Computed values

t-hafnium oxide, cobalt on the hafnium site; DD-RSH-CAM (remark: a charge may not be stable; a further charge may be stable; this method missed its lab check); q_min (lowest stable charge state): -4 e
α-cristobalite SiO2(101) with a single-silanol density of 4.9 nm⁻², band of the Si-O stretch of OH bonded to Si (mixed with the bend of OH bonded to Si; motion of the slab's own bonds; the lower in wavenumber of 2 such; 2 modes per cell) at the reacting site after the step Ru(chd)(CO)3 → Ru(chd)(CO)2* + CO (chd = 1,3-cyclohexadiene), supercell cross-section 1.6 nm²; PBEsol (remark: such values missed their lab check in r2SCAN+rVV10; the product may have lower forms); harmonic band position averaged over modes with intensities as weights: 911 cm⁻¹